Computed values

Crystal  Case  Method  Remark  Initial-state ΔBE(O 1s) vs. the O mean in the defect-free film [eV]  ΔE_B(O 1s, initial state) with respect to the same site in the defect-free cell [eV]
amorphous InGaZnO4 cooled from the melt at 3 K/ps  O atom (bonded to 3 Ga; 2.78 Å from the defect) at interstitial H (charge -1; as a hydroxyl; nearest metals Ga at 2.4 Å, Ga at 2.5 Å, Zn at 2.5 Å, Ga at 2.6 Å and In at 2.7 Å)  r2SCAN  not checked against measurements; a learned potential made the glass; metals trap two of the electrons, and in HSE06 such forms are almost never as stable as charge +1; includes a lasting rearrangement of the glass; without the cell's charged background, about 0.2 eV higher per unit of positive charge; with the core hole its sign may differ  0.60  -0.12